Compound, Space group, Case, Functional, Result
MoSn3Se8, P-3m1, -, rVV10, DOS near EF (about ±0.4 eV) 0.385 states/eV per atom
WC-type HfS, -, -, LAK, computed bandgap energy 0.00 eV
SnTiO3, Amm2, at 2.5 GPa, PBE, electron effective mass 0.99 m₀
NaHTeO4, P21/c, -, PBE, V/N 14.9 Å³/atom